First-principles data

According to r²SCAN+rVV10, the reaction Si-O + HF → Si-F + H-O of one molecule with one Si-O bond in densified SiO₂ glass (single 1.65 Å bond picked for low TS energy, attacked Si 4-fold coordinated by O, leaving O 2-fold coordinated by Si, bond angle at that O 123°) (remark: the glass is a bond-switching model) has a ZPE(pre-reaction complex) − ZPE(free molecule) − ZPE(empty glass) of 0.08 eV, a zero-point energy correction to the transition-state energy relative to the free gas and the empty glass of 0.01 eV and a zero-point energy correction to the reaction energy (relative to the free gas and the empty glass) of 0.09 eV. According to ωB97X-D3(BJ), the gas-phase addition of BH₃ to MoOCl₃ to form MoH(BH₂O)Cl₃ has a transition-state entropy at 298 K and 1 bar (relative to the separated reactants, doublet path, step 2 of 2) of -154.6 J/(mol K) and a zero-point contribution to the transition-state enthalpy (relative to the separated reactants, doublet path, step 2 of 2) of 8.5 kJ/mol. According to HSE06 hybrid DFT, a Zn antisite on the Ga site in InGaZnO₄ (P2/m) (Ga and Zn ordered in rows, charge +1, spin 1, about Cs symmetry, nucleus: Ga with 5 O at 1.85 to 2.15 Å, 1.93 Å from the atom with the most spin, mean of 2 alike) (remark: the isotropic part lacks core polarization) has a Fermi contact term for ⁶⁹Ga of -33.5 MHz and a ⁶⁹Ga anisotropic hyperfine parameter b (A∥ = a + 2b) of 0.48 MHz. At the optB88-vdW//rev-vdW-DF2 level, β′-MoO₃ (remark: not checked against measurements) shows a harmonic-phonon reaction enthalpy for formation from solid Mo and O₂ gas (298 K, 1 bar) of -2.124 eV per atom. At the optB88-vdW//r²SCAN+rVV10 level, tetrakis(dimethylamido)hafnium adsorbed on a full inhibitor layer of hexanethiol (bound by HexSH → C6H13S* + ½ H2; 5.7 per nm²), less one molecule per cell, on clean Ru(0001) (1.57 nm² supercell) (remark: not checked against measurements) shows a ΔE_ads for the molecularly adsorbed state (negative = stable) of -0.96 eV. At the r²SCAN+rVV10//rev-vdW-DF2 level, the reaction CH3CO* + O* → CH2CO* + OH* on Mo(110) (remark: the same calculation in rev-vdW-DF2 missed its lab check) shows an activation barrier with respect to the separately adsorbed reactants of 1.44 eV. At the scalar-relativistic LDA level, a single gas-phase pair of neutral V and Bi atoms (spin treatment: unrestricted, state: lowest found) (remark: unlike r2SCAN's) shows a net unpaired electron count at an internuclear distance of 0.3 Å of 0.00, a net unpaired electron count at an internuclear distance of 1.2 Å of 2 and a net unpaired electron count at an internuclear distance of 1.4 Å of 2. At the a collision-limit estimate on r²SCAN-D4//PBE0-D3(BJ) level, the gas-phase reaction GeHMe3 → GeHMe2 + Me (remark: not checked against measurements) shows an upper bound on log10(k∞/s⁻¹) at 200 °C of -15.2, an upper bound on log10(k∞/s⁻¹) at 300 °C of -9.3 and an upper bound on log10(k∞/s⁻¹) at 400 °C of -5.1. According to r²SCAN+rVV10, a short-circuited TiN(111)/Zn₀.₆₇Mg₀.₃₃O(0001)/TiN(111) capacitor with a wurtzite film and Ti-terminated electrodes (8 cation planes thick, ordered alloy with zigzag chains of the rarer cation, rock-salt TiN strained to fit the film, single domain, planes counted from the interface that the polarization points away from) (remark: not checked against measurements; the electrode is strained by up to 6.1%; an interface reacted) has a mean QTAIM charge of the cations in cation plane 1 of 1.01 e, a mean QTAIM charge of the cations in cation plane 2 of 1.37 e, a mean QTAIM charge of the cations in cation plane 3 of 1.39 e, a mean QTAIM charge of the cations in cation plane 4 of 1.40 e, a mean QTAIM charge of the cations in cation plane 5 of 1.41 e and a mean QTAIM charge of the cations in cation plane 6 of 1.40 e. At the r2SCAN meta-GGA level, vacancy-assisted diffusion of substitutional W on Rh sites in fcc Rh (path: the lowest for long-range travel) (remark: a rival form or path lies close; the same calculation in PBEsol missed its lab check) shows a minimum eigenvalue of ΔP_ij = P_ij(saddle) − ⟨P_ij(ground state)⟩, averaged over orientations, P being the elastic dipole tensor (positive for expansion) of -1.6 eV, an intermediate principal value of the saddle-point elastic dipole tensor relative to the orientation-averaged ground state (positive = expansive) of 1.2 eV and a maximum eigenvalue of the elastic dipole difference P_saddle − ⟨P_gs⟩, with ⟨ ⟩ the average over orientations (positive = expansive) of 11.7 eV. According to rev-vdW-DF2//r²SCAN+rVV10, HfI4 adsorbed on hydroxylated monoclinic HfO2(-111), with 2.3 terminal OH and 2.3 bridging OH per nm² (coverage 0.76 per nm², intact) (remark: not checked against measurements; at best metastable, as a reacted form is lower in r2SCAN+rVV10; a bond of the surface opens) has an energy of adsorption, negative when adsorption is favorable of -2.39 eV. At the scalar-relativistic Hartree-Fock level, a single gas-phase pair of neutral K and Rh atoms (zero of energy at infinitely separated atoms, lowest electronic state obtained) (remark: not checked against measurements) shows an interaction energy at a separation of 2 Å of 3.134 eV and an interaction energy at a separation of 2.2 Å of 1.797 eV.